Computed values

We ran LAK on r²SCAN geometries on an In atom (bonded to 5 O; 3.51 Å from the defect) at interstitial H (charge -1; as a hydroxyl; nearest metals In at 2.5 Å, In at 2.5 Å, In at 2.7 Å, Zn at 2.8 Å and Zn at 2.8 Å) in InGaZnO₄ (amorphous, quench rate = 3 K/ps) (remark: such values missed their lab check, which had only other elements; a learned potential made the glass; it may ionize in a larger cell; metals trap two of the electrons, and in HSE06 such forms are almost never as stable as charge +1; includes a lasting rearrangement of the glass; the sign means little, as η is near 1) and found that its quadrupole coupling constant C_Q of ¹¹⁵In is 297 MHz.